Computed values

ferroelectric orthorhombic hafnium dioxide, La–Ta defect pair (La_Hf–Ta_Hf), charge -1, spin 1/2, about C1 symmetry, nucleus: O with 1 Ta at 1.94 Å, 1 Hf at 2.05 Å and 1 La at 2.41 Å, 1.94 Å from the atom with the most spin / HSE06 (remark: the electron may be partly the host's own) / ¹⁷O Fermi contact term 2.97 MHz / uniaxial hyperfine constant b of the oxygen-17 nucleus (A∥ = a + 2b) -3.27 MHz / nuclear quadrupole coupling constant of ¹⁷O -1.56 MHz / EFG asymmetry (Vxx − Vyy)/Vzz 0.31 / site spin magnetisation (Voronoi-cell integration) 0.037 electrons / l = 1 component of the spin population in the atom's PAW sphere 0.001 electrons
bare bixbyite Y2O3(111), surface O atom (bonded to H and 3 Y; 0.2 Å above the adsorbate-free surface's top heavy atom) beside reacted HCOOH (split into CHO2 (on Y) and H (on O)), coverage 0.52 per nm² / r2SCAN ΔSCF on r2SCAN+rVV10 geometries (remark: its lab check passed, but had no case like this; other products may be lower) / O 1s binding energy (referenced to the vacuum level of the adsorbate-free surface, calibrated to one measured line) 536.53 eV / ΔBE(O 1s) vs. the substrate peak 2.73 eV / initial-state term of ΔEB(O 1s) relative to the substrate line 1.34 eV / final-state contribution to the O 1s core-level shift relative to the substrate peak 1.39 eV
zircon-type ZrSiO4, substitutional La impurity at the Zr site, overall spin moment 2 μB when the defect charge is +1, 1 μB when it is 0 / HISS (remark: the carrier changes its orbital on the way; from an extrapolated curve; such barriers missed their lab check, and real ones can be far lower) / classical activation energy for hole capture at charge 0, from the CC diagram 0.11 eV / Marcus-theory energy barrier to hole capture, initial charge 0 0.12 eV
CH3OH* → CH3O* + H* on Ru(0001) precovered with 5.9 CH3/nm², supercell area of 1.02 nm² / harmonic transition-state theory on rev-vdW-DF2 (remark: this method missed its lab check on clean surfaces' barriers; any barrier to entering the layer is left out) / log10(sr) at 300 °C, with sr the reactive sticking coefficient without blocking by the layer -2.8
O vacancy with 2 N in place of 2 O beside it near the interface of orthorhombic Hf0.5Zr0.5O2(100) on amorphous SiO2, in orthorhombic Hf0.5Zr0.5O2, 0.7 Å from interface 1 / HISS (remark: one site in one model; involves a charge at which two N have bonded as N2 or its anion; the defect moves or rebonds away from this site; includes a wider rearrangement of the stack; its depth differs with its charge; the same calculation in HSE06 missed its lab check) / CTL (+6/+4) relative to the o-Hf0.5Zr0.5O2 VBM 1.99 eV
reaction AlH3(N(CH3)3)* → AlH3* + N(CH3)3* on Mo(110) carrying 5.3 preadsorbed Br per nm², supercell area of 1.12 nm² / harmonic transition-state theory on r2SCAN+rVV10//rev-vdW-DF2 (remark: the same calculation in rev-vdW-DF2 missed its lab check on clean surfaces' barriers; the layer rearranges into a higher form than its reference, and a lower one may exist; only an estimate, as no saddle converged; may be too fast, as any rise to the separated fragments isn't counted) / log10(sr) at 300 °C, with sr the reactive sticking coefficient without blocking by the layer 0.0
lone Sn ad-atom on Ag(100) / r2SCAN+rVV10 (remark: this method missed its lab check on metal adatoms) / energy change on adsorbing an isolated atom on the surface (negative if bound) -3.513 eV
anatase TiO2 (I41/amd), N on O's site, net spin 1 μB at charge +2 and 0 μB at charge +1, in a metastable form at charge +1 / r2SCAN + one-dimensional multiphonon theory with HSE06 coupling (remark: one charge is never the lowest (negative U); it has rearranged away from the named sites; a lower electronic state was found; one vibration describes it poorly; the host also self-traps holes; such values missed their lab check badly, and real capture can be far faster) / direct multiphonon hole capture cross-section at 300 K, charge state +1 3.6e-19 cm²
bulk solid phase of ScF3 (Pm-3m), etch reaction ScF3(s) + 2 CH3CN(g) → ScF3(CH3CN)2(g) / r2SCAN+rVV10 / overall energy of reaction per atom etched 1.79 eV
diamond-cubic Ge (Fd-3m), Nb on Ge's site, neutral, 1 unpaired electron, Nb relaxed off the site, like an interstitial beside a vacancy, 1e20 defects/cm³ / HSE06 (partly with r2SCAN force constants) + T-matrix and Boltzmann transport (remark: the same calculation in r2SCAN missed its lab check; leaves out scattering by the defect's spin or reorientation; rough, as its electronic state depends on the k-points) / ⟨τph-def⁻¹⟩ at 0.5 THz 0.086 ns⁻¹ / ⟨τph-def⁻¹⟩ at 1 THz 1.6 ns⁻¹ / ⟨τph-def⁻¹⟩ at 1.5 THz 18 ns⁻¹ / ⟨τph-def⁻¹⟩ at 2 THz 90 ns⁻¹ / ⟨τph-def⁻¹⟩ at 3 THz 140 ns⁻¹ / ⟨τph-def⁻¹⟩ at 4 THz 140 ns⁻¹
ligand redistribution TaH3F2(g) + SiH4(g) → TaH4F(g) + SiH3F(g) / PW6B95-D3(BJ)//ωB97X-D3(BJ) (remark: not checked against measurements) / enthalpy of reaction at 298 K 110.1 kJ mol⁻¹
Ir_i in amorphous Sc2O3, charge q = +1, EF − E_VBM = Eg/2, mean of the per-cell minimum-energy sites / PBEsol on r2SCAN geometries (remark: not checked against measurements; a learned potential made the glass) / insertion energy relative to bulk Ir 2.60 eV / solution energy referenced to the isolated Ir atom -5.78 eV
InN:O (P6₃mc) with [O] = 8.9×10²⁰ cm⁻³ (2.78% of N sites), periodically repeated neutral dopants, lattice constants fixed at the undoped r2SCAN values, no SOC / HSE06 on r2SCAN geometries (remark: not checked against measurements) / valence-band shift ΔEv relative to the undoped crystal, aligned at the host cores -0.046 eV / fraction of spectral weight preserved at the valence band edge 95 % / O character of the VBM 0.4 % / energy shift of the bottom of the conduction band on doping, with the cores of the host atoms lined up -0.175 eV / CBM spectral weight 99 % / percentage contribution of oxygen to the conduction band minimum (CBM) 1.1 %
amorphous Ga-Zn oxide (Ga:Zn = 5:1), Ga atom (bonded to 5 O; to 4 O without the defect; 3.67 Å from the defect) at an O vacancy (charge +2; the missing O was bonded to 2 Ga and 1 Zn; nearest metals Zn at 2.2 Å, Ga at 2.4 Å, Ga at 2.9 Å, Zn at 3.3 Å and Ga at 3.3 Å) / r2SCAN (remark: such values missed their lab check; a learned potential made the glass; includes a lasting rearrangement of the glass) / ⁷¹Ga quadrupole coupling C_Q (eQV_zz/h) 17.1 MHz / electric-field-gradient (EFG) asymmetry η 0.48
columbium (Im-3m), H-N interstitial pair, 108-site supercell, H–N distance 2.58 Å, 2 shared host neighbors, H coordinated by 4 Nb and N by 6 Nb / r2SCAN / relaxation volume change ΔV_rel on pairing -0.2 Å3 / max. displacement of a matrix atom 0.40 angstrom / QTAIM atomic charge q(H) -0.66 e / closest H-Nb contact 1.91 angstrom / QTAIM atomic charge q(N) -1.70 e / closest N-Nb contact 2.04 angstrom
oxidative attack of H2O2 together with HF on the Si–Si bond of the silicon model cluster Si(SiH3)3-SiH3 in water, nonconcerted oxidation, 3 additional explicit H₂O, 1 M preformed etchant complex / LC-ωPBE-D3(BJ)/SMD//B3LYP-D4 (remark: this method missed its lab check) / Gibbs free energy of the reactant complex relative to the separated reactants at 25 °C 26.0 kJ mol⁻¹ / free energy of activation from the separated reactants to the first transition state at 25 °C (Si–F bond formation with 2 hydrogen transfers) 78.2 kJ mol⁻¹ / free energy of INT1 (bond still intact) relative to isolated reactants at 25 °C 79.8 kJ mol⁻¹ / ΔG(separated reactants → TS2) for Si–Si bond cleavage at 25 °C 100.7 kJ mol⁻¹ / Gibbs free energy of the second intermediate (bond cleaved, nothing in its place) relative to the separated reactants at 25 °C 89.7 kJ mol⁻¹ / Gibbs energy of the third transition state relative to the separated reactants (Si-O forms, O-O breaks and H transfer, 25 °C) 149.3 kJ/mol
Ba/W co-substituted Pca2₁ ZrO2 (Ba on 3.12% of cation sites, W on 3.12% of cation sites), cell and ions relaxed to zero stress, single Zr30BaWO64 SQS cell, single-domain state, 1 along the long axis, 3 along P measured from the fluorite phase / HSE06 (remark: not checked against measurements) / elastic stiffness coefficient c44 (Voigt notation) 79 GPa / elastic stiffness coefficient c55 (Voigt notation) 50 GPa / elastic stiffness coefficient c66 (Voigt notation) 94 GPa
the gas-phase ligand exchange AlF3 + BBr3 → AlBrF2 + BBr2F / ωB97M-V//ωB97X-D3(BJ) / Eckart tunnelling factor κ at 100 °C for the highest TS 1 / Eckart tunnelling factor κ at 200 °C for the highest TS 1 / Eckart tunnelling factor κ at 300 °C for the highest TS 1 / Eckart tunnelling factor κ at 400 °C for the highest TS 1
hafnium zirconate (Cmmm), substitutional Pt impurity at the Hf site / r2SCAN with HSE06 band edges (remark: spin-orbit coupling matters here, and is left out; less sure for a partly filled d or f shell; the host's gap may be too narrow) / E(2+/1+) - E_VBM 0.64 eV / E_CBM - E(2+/1+) 4.66 eV / E(1+/0) - E_VBM 1.04 eV / E_CBM - E(1+/0) 4.25 eV / E(2-/4-) - E_VBM 3.77 eV / E_CBM - E(2-/4-) 1.52 eV
elementary reaction cyclo[CH2CH2CHCHCHCHCHCH]_ads → cyclo[CH2CHCHCHCHCHCHCH]_ads + H_ads over Al/Cu-terminated eta2-CuAl(001) (axis setting b < c < a) / harmonic transition-state theory on r2SCAN+rVV10//rev-vdW-DF2 (remark: the same calculation in rev-vdW-DF2 missed its lab check on barriers) / base-10 logarithm of the forward reaction rate constant in s⁻¹ at 200 °C 1.2 / base-10 logarithm of the forward reaction rate constant in s⁻¹ at 300 °C 3.3 / base-10 logarithm of the forward reaction rate constant in s⁻¹ at 400 °C 4.8 / log10 of the reverse rate constant in s⁻¹ at 300 °C, per site at unit coverages 6.3 / log10 of the reactive sticking coefficient at 300 °C 0.0
wurtzite gallium mononitride, Ca–vacancy defect pair (Ca_Ga–V_Ga), overall spin moment 2 μB when the defect charge is -2, 1 μB when it is -3 / HSE06 (remark: one charge is never the lowest (negative U); the pair isn't bound at some charges; such values missed their lab check) / E(q = -2, Req of q = -3) − E(q = -2, Req of q = -2) 0.51 eV / S (q = -2, from the q = -3 geometry) 12 / ħω_eff, charge state q = -2, along the -2/-3 configuration coordinate 35 meV / E(q = -3, Req of q = -2) − E(q = -3, Req of q = -3) 0.61 eV / S (q = -3, from the q = -2 geometry) 14 / ħω_eff, charge state q = -3, along the -2/-3 configuration coordinate 38 meV
Al7ScN8 (Cm), K in an interstitial position, ordered alloy / DD-RSH-CAM (remark: this charge state isn't settled) / closest potassium–nitrogen distance, charge state +1 2.20 angstrom / closest potassium–nitrogen distance, charge state -1 2.33 angstrom
SiMe3(NMe2) adsorbed on fluorinated MgO(111), with 13.1 bridging F per nm², undissociated, 1.09 molecules/nm² / r2SCAN+rVV10 / energy cost of deforming the surface to its adsorbed geometry 0.00 eV / adsorbate preparation energy 0.01 eV / interaction energy of the deformed adsorbate and surface -0.44 eV / non-local dispersion part of the adsorption energy -0.35 eV
the aqueous cleavage of the Ti-O bond of Ti(OH)3-OSi(OH)3 (a cluster model of a silicate of Ti) by HF2⁻, 3 further explicit waters, etchant at 1 mol/L, a path on which the metal first binds the new group / ωB97M-V/C-PCM//B3LYP-D4 (remark: this method missed its lab check; includes the metal's uptake of water; the metal may hold too few waters; forms with a further bridge, which can be much lower, were left out) / Gibbs free energy of the third intermediate (bond intact, new non-water ligand on the metal) relative to the separated reactants at 25 °C -43.9 kJ mol⁻¹ / G_rel of the 4th TS (Ti–O bond-breaking step, 25 °C, separated reactants as reference) -35.0 kJ mol⁻¹
amorphous GaZnO_x (Ga/Zn = 1/2), O atom (bonded to 1 Ga and 2 Zn; to 4 Zn without the defect; 2.45 Å from the defect) at interstitial H (charge -1; as a hydroxyl; nearest metals Ga at 2.4 Å, Ga at 2.5 Å, Zn at 2.8 Å, Ga at 2.8 Å and Zn at 3.3 Å) / LAK on r2SCAN geometries (remark: such values missed their lab check; a learned potential made the glass; it may ionize in a larger cell; metals trap two of the electrons, and in HSE06 such forms are almost never as stable as charge +1; includes a lasting rearrangement of the glass) / oxygen-17 quadrupolar coupling C_Q 2.01 MHz
amorphous InGaO_x (In/Ga = 1/1), Ga atom (bonded to 4 O; 3.58 Å from the defect) at interstitial H (charge +1; as a hydroxyl; nearest metals Ga at 2.5 Å, In at 2.6 Å, Ga at 2.6 Å, Ga at 2.7 Å and In at 2.8 Å) / r2SCAN (remark: such values missed their lab check; a learned potential made the glass; includes a lasting rearrangement of the glass) / ⁷¹Ga quadrupole coupling C_Q (eQV_zz/h) 13.6 MHz / electric-field-gradient (EFG) asymmetry η 0.87
1.4×10²¹ cm⁻³ Ge-doped InAlP2 (P-4m2 host, In-site dopant fraction 12.5%), periodically doped ordered alloy, neutral impurities, r2SCAN cell parameters from before doping, excluding SOC / TASK on r2SCAN geometries (remark: not checked against measurements) / total magnetic moment per dopant 0.89 Bohr magnetons / atom-resolved magnetic moment M(Ge) 0.19 Bohr magnetons / magnetic moment on the ligands of Ge 0.26 Bohr magnetons
OH adsorbed on amorphous Ta2O5 with 4.7 OH per nm², undissociated, 0.79 molecules/nm² / rev-vdW-DF2//r2SCAN+rVV10 (remark: not checked against measurements; one small patch, and a learned potential made the glass; the surface is metastable, as it has a lower form; at best metastable, as a reacted form is lower in r2SCAN+rVV10) / adsorbate binding energy Eb (more negative = stronger binding) -1.45 eV
Ga2O3 (amorphous), Ga atom (bonded to 5 O; 3.07 Å from the defect) at an O vacancy (charge +2; the missing O was bonded to 3 Ga; nearest metals Ga at 2.4 Å, Ga at 2.5 Å, Ga at 2.7 Å, Ga at 3.1 Å and Ga at 3.7 Å) / r2SCAN (remark: such values missed their lab check; a learned potential made the glass; includes a lasting rearrangement of the glass) / ⁷¹Ga quadrupole coupling C_Q (eQV_zz/h) -28.1 MHz / electric-field-gradient (EFG) asymmetry η 0.17
silicon-rich hydrogenated amorphous silicon nitride (SiN:H) with 13% H (modelled as Si52N56H16), one He atom, at one cell's bottleneck, in a ring of 4 Si and 4 N atoms, centred 1.87 Å from the nearest atom of the undisturbed glass, closest contact He to N 2.01 Å, at the transition state / r2SCAN+rVV10 (remark: the glass is a bond-switching model) / net charge on the He atom by Bader partitioning -0.07 e / max. glass-atom displacement 1.79 angstrom / glass strain energy 0.26 eV
InCl2(H2O)-PH2 + H2O2 reaction in water (In–P bond oxidation, cluster model of InP), with 3 more explicit water molecules and 1 mol dm⁻³ etchant, oxidation in more than one step, not the most favourable route found / PBE0-D3(BJ)/SMD//B3LYP-D4 (remark: this method missed its lab check; the metal has fewer neighbors than in many solids, so may react far more easily than its film; the metal may hold too few waters; ωB97M-V's barriers on metals are below measured ones) / Gibbs free energy barrier at 25 °C (largest rise from the reactants or any preceding minimum) 109.6 kJ mol⁻¹
amorphous In-Ga-Zn-O (In:Ga:Zn = 1:3:6), In atom (bonded to 4 O; 2.79 Å from the defect) at interstitial H (charge +1; as a hydroxyl; nearest metals Zn at 2.5 Å, Ga at 2.7 Å, In at 2.8 Å, Zn at 3.0 Å and Zn at 3.1 Å) / r2SCAN (remark: such values missed their lab check, which had only other elements; a learned potential made the glass) / C_Q(¹¹⁵In) -148 MHz / electric-field-gradient (EFG) asymmetry η 0.87